Calculated properties

At the r2SCAN+rVV10 level, GdTeBr in Pnma shows an atomic volume of 32.2 A^3/atom.
At the r2SCAN level, Hf3Hg2N2 in R-3m shows an atomic volume of 15.8 A^3/atom.
At the r2SCAN level, BaHf6N9 in P2/m shows an atomic volume of 14.2 A^3/atom.
At the r2SCAN level, ScHfSb in P63/mmc (no spin) shows an atomic volume of 21.7 A^3/atom.
According to r2SCAN+rVV10, CdIn4Sb4Se in R3m has an atomic volume of 33.5 A^3/atom.
At the r2SCAN+rVV10 level, Rb2Na3InO4 in Pnnm shows an atomic volume of 17.2 A^3/atom.
According to r2SCAN+rVV10, half-Heusler NbCoSb has an atomic volume of 17.4 A^3/atom.
According to r2SCAN+U+rVV10, Co4(HPO2Cl)(H2PO2)3Cl4·4H2O in P1 has an atomic volume of 12.1 A^3/atom.